Cl-terminated Si(100)-(2×1), one Cl per dimer atom, etch step (*Ge)SiCl3 + Cl(g) → *Ge• + SiCl4(g) (Cl• breaking the last Si-Ge back bond, from the Si side; once the site has reacted with 2 Cl2; Ge in place of two of the site's Si neighbours), surface unit cell of 1.18 nm²; rev-vdW-DF2//r2SCAN+rVV10 (remark: not checked against measurements; includes the strain of a crowded layer; without the halogen atom's spin-orbit coupling); adsorption energy before reaction (negative if bound): -0.47 eV; energy change of reaction, separated reactants to products after desorption: -4.29 eV; ΔE from separated reactants to adsorbed products, prior to desorption: -4.60 eV
a-SiO<sub>2</sub> with a free-OH surface coverage of 1.4 groups/nm², etch step (*O)3Si(OH) + HCl(g) → (*O)3SiCl + H2O(g) (HCl replacing OH), surface Si with pre-reaction bonds to O of 1.62, 1.64, 1.64 and 1.66 Å, of which the 1.62 Å one breaks, lateral cell area 1.45 nm²; HSE06-D3(BJ)//r2SCAN+rVV10 (remark: not checked against measurements; one patch of a glass that a learned potential made; one site of one small amorphous model; the surface is metastable, as it has a lower form); reactant adsorption energy (negative if bound): -0.39 eV
β-Si<sub>3</sub>N<sub>4</sub> (0001) surface with NH<sub>2</sub> and NH densities of 6.0 and 6.0 nm⁻², respectively, reaction N-Hf(NH2)(NMe2)2* + NH3 → N-Hf(NH2)2(NMe2)* + HNMe2 (co-reactant's ligand exchange; following N-H* + Hf(NMe2)4 → N-Hf(NMe2)3* + HNMe2 and then N-Hf(NMe2)3* + NH3 → N-Hf(NH2)(NMe2)2* + HNMe2; the grafted Hf is bonded to one NH and one NH2 of the surface), surface cell area 1.50 nm²; HSE06-D3(BJ)//r2SCAN+rVV10 (remark: not checked against measurements); adsorption energy before reaction (negative if bound): -0.60 eV; energy change on going from the separated reactants to the separated products: 0.24 eV; ΔE<sub>rxn</sub> from the separated reactants to the separated products, at the most favourable site found: 0.17 eV; energy of the adsorbed products relative to the separated reactants, before desorption: -0.18 eV; energy needed to release the adsorbed product into the gas phase: 0.43 eV
clean Si<sub>0.5</sub>Ge<sub>0.5</sub>(001)-(2×1) at the in-plane lattice constant of Si (−2.0% strain), reaction AsH3(g) → AsH2* + H* (dissociative adsorption) at the two atoms of one dimer (bare Si and bare Si), surface cell area 2.36 nm²; RPBE//r2SCAN+rVV10 (remark: not checked against measurements; one random arrangement of the alloy); adsorption energy before reaction (negative if bound): -0.43 eV; energy of reaction, from isolated reactants to product: -1.73 eV
monoclinic ZrO<sub>2</sub>(001) ALD starting surface with 7.5 bridging hydroxyls (OH) per nm², reaction O-HfCl3* + H2O → O-HfCl2(OH)* + HCl (co-reactant's ligand exchange; following O-H* + HfCl4 → O-HfCl3* + HCl; the grafted Hf is bonded to two O and one OH of the surface), surface cell area 1.07 nm²; HSE06-D3(BJ)//r2SCAN+rVV10 (remark: not checked against measurements); adsorption energy before reaction (negative if bound): -1.17 eV
InN(0001) 2×2 (N adatoms, H-covered), reaction H(g) + H* → H2(g) (abstraction by a radical) at a surface N adatom, surface cell area 1.30 nm²; RPBE//r2SCAN+rVV10 (remark: not checked against measurements); adsorption energy before reaction (negative if bound): 0.05 eV; energy change on going from the separated reactants to the separated products: -0.02 eV; energy of the adsorbed products relative to the separated reactants, before desorption: -0.02 eV; energy needed to release the adsorbed product into the gas phase: -0.01 eV
pristine amorphous HfO<sub>2</sub> surface, ligand transfer O* + SOCl2 → O-SOCl* + Cl*, which hands Cl to a top Hf atom (originally bonded to 5 O), surface unit cell of 1.19 nm²; HSE06-D3(BJ)//r2SCAN+rVV10 (remark: not checked against measurements; one patch of a glass that a learned potential made); adsorption energy before reaction (negative if bound): -1.06 eV; reaction energy referenced to the separated reactants: -3.81 eV
H-covered 4H-SiC(000-1) with bilayer steps, reaction SiH3(g) + H* → SiH4(g) (abstraction by a radical) at a surface Si atom at a step's edge, 2.62 nm² cell; r2SCAN+rVV10 (remark: not checked against measurements); adsorption energy before reaction (negative if bound): -0.21 eV; energy change on going from the separated reactants to the separated products: -0.10 eV; energy of the adsorbed products relative to the separated reactants, before desorption: -0.28 eV; energy needed to release the adsorbed product into the gas phase: 0.19 eV
clean InP(001)-(2×4) in the mixed-dimer model, reaction Ga(CH3)3(g) → Ga(CH3)2* + CH3* (dissociative adsorption; Ga(CH3)2 goes to the P atom and CH3 to the In atom) at the two atoms of one dimer (bare In and bare P), surface cell area 2.77 nm²; ωB97M-V//r2SCAN+rVV10 (remark: not checked against measurements); adsorption energy before reaction (negative if bound): -0.85 eV; energy of reaction, from isolated reactants to product: -1.18 eV
otherwise chlorine-terminated Ge(001) 2x1 surface, reaction AsH3(g) → AsH2* + H* (dissociative adsorption) at the two atoms of one dimer (bare Ge and bare Ge), surface cell area 2.56 nm²; rev-vdW-DF2//r2SCAN+rVV10 (remark: not checked against measurements); adsorption energy before reaction (negative if bound): -1.08 eV; energy of reaction, from isolated reactants to product: -1.54 eV